DFT results

| Compound | Symmetry | Case | Theory | Remark | Result |
|---|---|---|---|---|---|
| AlAuHf | P-6m2 | neutral vacant Al site (Va(Al)), 36-atom cell, μ_i = μ_i(pure element) | r²SCAN | - | ΔE_f 2.55 eV |
| L12 Ni3Ge | Pm-3m | Au replacing Ni (Au(Ni)), dopant: Au, 4.17% | HISS | - | near-Fermi-level density of states (DOS, window half-width ≈ 0.4 eV) 0.271 states/eV per atom |
| AuVNb2 | P4/mmm | - | MGGAC | - | near-Fermi-level density of states (DOS, window half-width ≈ 0.2 eV) 0.876 states/eV per atom; mean magnitude of the group velocity on the Fermi surface 3.897 10⁵ m/s |
| rock-salt strontium oxide | - | Rh replacing Sr (Rh(Sr)), 1 out of 27 | B3PW91 | doubtful: a missing or small moment may come from starting with too little spin, or none | net μ_spin per cell 1 μB; maximum atom-resolved spin moment 0.840 μB |
| ordered In0.4Al0.6As | Cm | (0 1 0) slab, thickness t = 6.2 Å | r2SCAN+rVV10 | - | EA 4.77 eV |
| SrBa2S3 | Immm | - | r2SCAN+D4 | doubtful: it includes the strain energy of another functional's geometry | enthalpy of formation -2.47 eV per atom |
| Au3Rb2CsSbAs | R3m | - | PBEsol | doubtful | low-frequency dielectric constant 14.0 |
| NiRhMg4 | I422 | (1 0 0) slab, thickness t = 9.3 Å | TM | - | vacuum work function 3.48 eV |